Simulation summary

At the HSE06 on r2SCAN geometries level, ZnO (space group P63mc) doped with 2.6×10²¹ cm⁻³ Ge (6.25% of the Zn sublattice) (periodic array of neutral dopants, at the undoped r2SCAN lattice, no spin-orbit coupling) (remark: not checked against measurements) shows a mean energy of the Ge p level in the conduction band (above the valence band edge) of 6.00 eV, a bottom of the Ge p level in the conduction band (above the valence band edge) of 5.83 eV, a top of the Ge p level in the conduction band (above the valence band edge) of 6.07 eV, a filling of the Ge p level in the conduction band of 0.0 % and a share on Ge of the Ge p level in the conduction band of 33 %.